Calculated properties

fully quasi-harmonic phonons in HSE06 (with r²SCAN's k-mesh correction) run on Sc2ZrS5 [C2/m] finished: average linear thermal expansion coefficient at 300 K (HSE06, full QHA) = 10.1 ×10⁻⁶ K⁻¹
r²SCAN+rVV10 run on Bi2OI4 [P-1] finished: magnetization M = 0.0 μ_B/atom
r2SCAN meta-GGA run on CdSb2(100) surface [Pna2_1] finished: surface formation energy = 0.3 J/m^2
r2SCAN meta-GGA run on NbMoSi4 [P4/mmm], (001) surface finished: surface formation energy = 2.2 J/m^2
r²SCAN+rVV10 run on (B3P4H16)(BF4) [Cm], (111) slab finished: surface formation energy = 0.2 J/m^2
r2SCAN meta-GGA run on Ac2MgO4 [I4/mmm] finished: mass density = 8.76 g cm⁻³, decomposition energy (negative if stable) = 7 meV atom⁻¹, cohesive energy (E_coh) = 6.29 eV per atom
Boltzmann equation in r²SCAN+U run on Y2NiGeO6 [P21/c], temperature: 300 finished: r2SCAN+U average phonon linewidth-to-frequency ratio at 300 K = 1.9 %, relative contribution of phonon coherences to the lattice thermal conductivity at 300 K (BTE, r2SCAN+U) = 6.80 %
r2SCAN meta-GGA run on TaSiAs [P4/nmm] finished: magnetization M = 0.0 μ_B/atom
vdW-DF3-opt2 run on SnMo2O8 [C2] finished: mass density = 5.12 g cm⁻³, decomposition energy (negative if stable) = 90 meV atom⁻¹
r2SCAN meta-GGA run on Ti2ReB2(111) surface [P4/mbm] finished: surface formation energy = 3.6 J/m^2
DD-r²SCANH run on Na2O [Fm-3m] finished: lowest direct band-to-band transition energy minus band gap in DD-r2SCANH = 0.00 eV
r²SCAN+U+rVV10, by a search for non-collinear orders run on TiV2Cl6 [P-31m] finished: net moment μ_net with unconstrained spin directions = 4.00 μB per formula unit
r2SCAN meta-GGA run on GaO(110) surface [Pnnm] finished: IP = 7.2 eV
r2SCAN meta-GGA run on LuYN2 [R-3m], (10-14) surface finished: surface formation energy = 1.2 J/m^2
Boltzmann equation in r²SCAN+rVV10 run on LaAsSe [Pnma], temperature: 300 finished: average κL at 300 K (BTE, r2SCAN) = 4.49 W m-1 K-1, minimum principal component of κph(300 K) from the BTE at the r²SCAN level = 3.07 W m-1 K-1, ratio of largest to smallest principal lattice thermal conductivity at 300 K from the phonon Boltzmann equation at the r²SCAN level = 1.88, average phonon broadening relative to mode frequency at 300 K from the BTE with the r2SCAN functional = 0.73 %, ratio of coherence conductivity κc to total lattice thermal conductivity κL at 300 K (BTE with the r2SCAN functional) = 4.29 %
r²SCAN+rVV10 run on HgBeTe2 [Pmc2_1] finished: V/N = 28 A^3/atom